At the r²SCAN level, Ga6 La1 Pd1 in P4/mmm, #123 (at the r2SCAN equilibrium geometry) shows a G/A (ballistic) across (001) of 0.281 ×10¹⁵ S/m², a G/A (ballistic) across (100) of 0.488 ×10¹⁵ S/m², a G/A (ballistic) across (110) of 0.468 ×10¹⁵ S/m², a G/A (ballistic) across (101) of 0.459 ×10¹⁵ S/m² and a G/A (ballistic) across (111) of 0.453 ×10¹⁵ S/m². According to HSE06, Ca1 In2 Pt1 in Cmcm, #63 (r2SCAN-relaxed structure, a < c < b) has a G/A (ballistic) across (001) of 0.567 ×10¹⁵ S/m², a G/A (ballistic) across (100) of 0.500 ×10¹⁵ S/m², a G/A (ballistic) across (010) of 0.369 ×10¹⁵ S/m², a G/A (ballistic) across (110) of 0.487 ×10¹⁵ S/m², a G/A (ballistic) across (101) of 0.510 ×10¹⁵ S/m² and a G/A (ballistic) across (011) of 0.528 ×10¹⁵ S/m². At the RPBE level, rock-salt TaC in Fm-3m (remark: not checked against measurements) shows a G/A (ballistic) across (001) of 0.929 ×10¹⁵ S/m², a G/A (ballistic) across (110) of 1.06 ×10¹⁵ S/m², a G/A (ballistic) across (111) of 1.12 ×10¹⁵ S/m² and a direction-averaged specific Sharvin conductance of 1.06 ×10¹⁵ S/m². At the r²SCAN + SOC level, YIr2Si2 in P4/nmm (r2SCAN structure) shows a G/A (ballistic) across (001) of 0.241 ×10¹⁵ S/m², a G/A (ballistic) across (100) of 0.542 ×10¹⁵ S/m², a G/A (ballistic) across (110) of 0.521 ×10¹⁵ S/m², a G/A (ballistic) across (101) of 0.523 ×10¹⁵ S/m² and a G/A (ballistic) across (111) of 0.509 ×10¹⁵ S/m². At the LAK level, C2 Cl5 La4 in Immm, #71 (crystal structure from r²SCAN, cell edges a, b, c in order of increasing length) (remark: without dispersion, so weakly bound layers or chains may lie too far apart) shows a G/A (ballistic) across (001) of 0.0101 ×10¹⁵ S/m², a G/A (ballistic) across (100) of 0.215 ×10¹⁵ S/m², a G/A (ballistic) across (010) of 0.0615 ×10¹⁵ S/m², a G/A (ballistic) across (110) of 0.193 ×10¹⁵ S/m², a G/A (ballistic) across (101) of 0.210 ×10¹⁵ S/m² and a G/A (ballistic) across (011) of 0.0561 ×10¹⁵ S/m². According to r²SCAN, Ba2 Ge4 Pd5 in Cmce, #64 (relaxed using the r2SCAN functional, c the shortest axis and b the longest) has a G/A (ballistic) across (001) of 0.310 ×10¹⁵ S/m², a G/A (ballistic) across (100) of 0.245 ×10¹⁵ S/m², a G/A (ballistic) across (010) of 0.191 ×10¹⁵ S/m², a G/A (ballistic) across (110) of 0.227 ×10¹⁵ S/m², a G/A (ballistic) across (101) of 0.304 ×10¹⁵ S/m² and a G/A (ballistic) across (011) of 0.292 ×10¹⁵ S/m². According to GGA-PBEsol, Cu2TiAl in Fm-3m (r2SCAN structure) has a G/A (ballistic) across (001) of 0.609 ×10¹⁵ S/m², a G/A (ballistic) across (110) of 0.649 ×10¹⁵ S/m² and a G/A (ballistic) across (111) of 0.692 ×10¹⁵ S/m². At the r²SCAN level, Al2 Li1 Pd1 in Fm-3m, #225 (at the r2SCAN equilibrium geometry) shows a G/A (ballistic) across (001) of 0.669 ×10¹⁵ S/m², a G/A (ballistic) across (110) of 0.681 ×10¹⁵ S/m² and a G/A (ballistic) across (111) of 0.725 ×10¹⁵ S/m². According to GGA-PBEsol, Nb1 Pt1 Si1 in Pnma, #62 (r2SCAN-relaxed structure, b < a < c) has a G/A (ballistic) across (111) of 0.382 ×10¹⁵ S/m². According to GGA-PBEsol, Ca2 Hg1 in Pnma, #62 (r2SCAN-relaxed structure, b < a < c) has a G/A (ballistic) across (111) of 0.386 ×10¹⁵ S/m². At the LAK level, In3 Pd5 in Pbam, #55 (relaxed using the r2SCAN functional, c the shortest axis and b the longest) shows a G/A (ballistic) across (001) of 0.512 ×10¹⁵ S/m², a G/A (ballistic) across (100) of 0.477 ×10¹⁵ S/m², a G/A (ballistic) across (010) of 0.484 ×10¹⁵ S/m², a G/A (ballistic) across (110) of 0.461 ×10¹⁵ S/m², a G/A (ballistic) across (101) of 0.498 ×10¹⁵ S/m² and a G/A (ballistic) across (011) of 0.515 ×10¹⁵ S/m². At the LAK level, bcc lithium (remark: not checked against measurements) shows a G/A (ballistic) across (001) of 0.775 ×10¹⁵ S/m², a G/A (ballistic) across (110) of 0.769 ×10¹⁵ S/m², a G/A (ballistic) across (111) of 0.793 ×10¹⁵ S/m² and a direction-averaged specific Sharvin conductance of 0.776 ×10¹⁵ S/m².